Simulation summary

Mg5S4Te (R3m) | HSE06 | calculated bandgap: 2.04 eV
Fe4Co3Pt (Cmmm, no. 65) | LDA | calculated bandgap: 0.00 eV